[r²SCAN] YBiTeO6 (P-31c): cell volume per atom = 14.3 Å3/atom
[r²SCAN+U] CuMgGe2O6 (C2/c): theoretical minimum direct band gap = 2.38 eV
[r²SCAN] Ba2NiPt4Sb3 (P-4m2): cell volume per atom = 23.1 Å3/atom
[r²SCAN] Sc3Pt2Au3 (P-62m): mean Sc Bader volume = 10.3 Å^3, mean Pt Bader volume = 23.3 Å^3, mean Au Bader volume = 23.5 Å^3